* La4IrO7 (C2/m): r²SCAN, with independent particles film extinction coefficient at 193 nm 1.05, n (film, λ = 193 nm) 2.59, thickness giving an optical density (OD) of 3 at a wavelength of 193 nm 97 nm
* RbV4O10 (C2/m): DFT-r2SCAN ΔR between polarizations at 633 nm 7 points, color coordinate difference a* − b* 2.7
* Bi12O16(AsO4) (I23): DFT-r2SCAN density ρ 8.90 g cm⁻³, energy relative to competing phases 20 meV atom⁻¹, atomisation energy per atom 3.94 eV/atom, density of states at the Fermi level 0.17 per eV per atom
* Sc4AsTe3 (P63/mmc): DFT-r2SCAN bulk modulus B 73 GPa
* Cu2HgSiS4 (Pmn21): strained cells' levels (r²SCAN, without spin-orbit coupling) electron DP constant 5.4 eV
* TiTaC2 (R-3m): Eliashberg theory (on r²SCAN's linear response, with PBEsol's spin-orbit correction) coherence length ξ of the defect-free superconductor from r2SCAN, with any correction for spin-orbit interaction 213 nm, λ⟨ω²⟩ (r2SCAN, with any SOC correction) 1245 meV², ωln 33.8 meV
* FePS (P21/c): AMSET (on HSE06's bands) electron mobility (μe) in the PD 47.1 cm²/(V s), photodiode hole mobility μh 650.1 cm²/(V s)
* LiInSnO4 (Imma): Boltzmann equation in r²SCAN relative coherence contribution to the lattice thermal conductivity at 300 K (BTE, r2SCAN) 3.94 %, r2SCAN Boltzmann-transport lattice thermal conductivity anisotropy (highest/lowest direction) at 300 K 1.41, lattice thermal conductivity along the least conductive direction at 300 K (BTE, r2SCAN) 7.67 W/m·K, mean fractional phonon linewidth at T = 300 K from r²SCAN Boltzmann transport calculations 2.57 %, isotropic average of the lattice thermal conductivity at 300 K at the r2SCAN level 9.1 W/m·K
* tetragonal spinel CuCr2O4: Boltzmann equation in r²SCAN+U (remark: without scattering by spins) lattice thermal conductivity anisotropy κ_max/κ_min at 300 K (r2SCAN+U, BTE) 1.13, lowest directional κL at 300 K (r2SCAN+U, phonon BTE) 6.04 W/m·K, mean phonon thermal conductivity κph at 300 K calculated using r2SCAN with a Hubbard U correction 6.56 W/m·K
* TiGeO4 (Cmmm), temperature: 300, mass of: Ti, mass: 72.6: Boltzmann equation in r²SCAN, with Ti's mass set to 72.6 wave-like tunneling fraction of the lattice thermal conductivity at 300 K from the Boltzmann transport equation in r2SCAN with the mass of one element altered 2.40 %, four-phonon contribution to the total scattering rate of heat-carrying phonons at 300 K with one element's mass modified (BTE, r2SCAN) 6.5 %, phonon MFP at 50% κL accumulation at 300 K from the r2SCAN BTE with the atomic mass of one element modified 24.0 nm, r2SCAN phonon thermal conductivity in the a direction at 300 K from Boltzmann transport theory with one element's mass artificially altered 13.85 W/m·K, κL along b at 300 K (r2SCAN, phonon BTE, modified mass for one element) 15.37 W/m·K, c-axis lattice thermal conductivity at 300 K from the Boltzmann transport equation in r2SCAN with the atomic mass of one element altered 27.74 W/m·K
* Sc4Ni2In5 (P2/m), (001) face, nonmagnetic calculation: DFT-r2SCAN surface energy 1.11 J/m2
* YbB12 (Fm-3m): DFT-r2SCAN enthalpy of formation -0.23 eV/atom
* CrFe11Si4 (P4mm): DFT-r2SCAN (remark: the magnetic order is undecided) total magnetic moment per atom 0.00 μB/atom
* double perovskite Ba2SmSbO6: r²SCAN+rVV10 enthalpy of formation -2.97 eV/atom
* GaGeBr (Cmcm): HSEsol computed electronic band gap 0.94 eV
* LiBC (P63/mmc): DFT-HSE06 computed electronic band gap 1.62 eV